Simulation summary

- CsCl-type FeRh: WC net magnetic moment 2.1 μB/atom; vs lab value: saturation moment per atom = 1.85 μB (CsCl-type, polycrystal, 52.0 at.% Rh; high-temperature ferromagnetic phase, extrapolated to 0 K, magnetization)